DFT results

clean (-111) face of HfO2 in the monoclinic phase, surface O atom (bonded to 3 Hf, and to Mo of the adsorbate; 0.3 Å below the adsorbate-free surface's top heavy atom) beside intact adsorbed MoF6, θ = 0.76 nm⁻²; PBEsol ΔSCF on r2SCAN+rVV10 geometries (remark: its lab check passed, but had no case like this; at best metastable, as a reacted form is lower; less sure, as electrons probably drifted into a level that the hole pulls down); E_B(O 1s) (adsorbate-free surface E_vac = 0, calibrated to one experimental line) 537.27 eV; O 1s chemical shift referenced to the substrate's own O 1s line 1.62 eV
(101)-oriented α-cristobalite SiO2 with a single-silanol surface concentration of 4.9 × 10¹⁴ cm⁻², O atom (in H3O3Si; bonded to H and O; accepting an H bond from O, donating an H bond to O) of the adsorbed product of the step O-SiH3* + O3 → O-SiH2(OOOH)* (earlier: SiH3(NiPr2) binds at O-H and loses NiPr2 as HNiPr2), θ = 0.61 nm⁻²; HSE06 ΔSCF on r2SCAN+rVV10 geometries (remark: its lab check passed, but had no case like this; the product may have lower forms; less sure, as electrons probably drifted into a level that the hole pulls down); E_B(O 1s) (adsorbate-free surface E_vac = 0, calibrated to one experimental line) 539.76 eV; O 1s chemical shift referenced to the substrate's own O 1s line 1.80 eV
(0001)-oriented α-Al2O3 with its surface hydroxylated to 15.3 bridging OH per nm², surface O atom (bonded to H and 2 Al, and to Al of the adsorbate; donating 2 H bonds to O; 0.1 Å above the adsorbate-free surface's top heavy atom) beside intact adsorbed AlF3, θ = 0.73 nm⁻²; r2SCAN ΔSCF on r2SCAN+rVV10 geometries (remark: its lab check passed, but had no case like this); E_B(O 1s) (adsorbate-free surface E_vac = 0, calibrated to one experimental line) 537.04 eV; O 1s chemical shift referenced to the substrate's own O 1s line 2.80 eV; initial-state component of the O 1s binding energy shift with respect to the substrate line 2.08 eV; O 1s XPS shift due to final-state effects, measured from the substrate's own peak 0.72 eV
Mo(110), with half a layer of O in threefold hollows (2×1), O atom (in CH3O3S; bonded to S; accepting an H bond from O) of reacted MeSO3H (split into CH3O3S (on Mo) and H (on O)), coverage 0.89 per nm²; r2SCAN ΔSCF on r2SCAN+rVV10 geometries (remark: its lab check passed, but had no case like this; other products may be lower); oxygen 1s electron binding energy below the Fermi level after calibration against a single experimental peak 532.50 eV
Si(100)-(2×1) with every dimer capped by one OH and one H, the OH groups aligned on one side of the row, surface O atom (bonded to H and Si, and to In of the adsorbate; donating an H bond to O; level with the adsorbate-free surface's top heavy atom) beside intact adsorbed InMe3, θ = 0.85 nm⁻²; r2SCAN ΔSCF on r2SCAN+rVV10 geometries (remark: its lab check passed, but had no case like this); E_B(O 1s) (adsorbate-free surface E_vac = 0, calibrated to one experimental line) 536.83 eV
bare a-InGaZnO4, surface O atom (bonded to Ga, and to Al of the adsorbate; 0.4 Å below the adsorbate-free surface's top heavy atom) beside the adsorbed product of the step AlMe2* → AlMe* + Me* (earlier: AlMe3 monomer dissociates at its bond to Me), θ = 0.86 nm⁻²; PBEsol ΔSCF on r2SCAN+rVV10 geometries (remark: its lab check passed, but had no case like this; one small patch, and a learned potential made the glass; the product may have lower forms); E_B(O 1s) (adsorbate-free surface E_vac = 0, calibrated to one experimental line) 536.12 eV; O 1s chemical shift referenced to the substrate's own O 1s line 0.04 eV
monoclinic HfO2(010) between TiN(001) electrodes with 7.5 more O per nm², O atom (bonded to 4 Hf at 2.13 to 2.37 Å; 2.0 Å from the defect's centre; 4.5 Å into the monoclinic HfO2(010) from the electrode's outer plane) at an O vacancy (4.4 Å into the monoclinic HfO2(010) from the electrode's outer plane) in a stack; r2SCAN ΔSCF (remark: atoms' shifts narrowly missed their lab check; one small model of the interface; the oxide's binding energies are probably too high); O 1s CEBE (zero at E_F, scale calibrated to one measured line) 531.49 eV
non-crystalline Al2O3 layer over a non-crystalline InGa3Zn2O8 underlayer, mean line of the regular O atoms inside the amorphous InGa3Zn2O8 in a stack; HSE06 ΔSCF (remark: one small model of the interface); O 1s core-level binding energy referenced to the a-InGa3Zn2O8 VBM (calibrated against one experimental line) 528.02 eV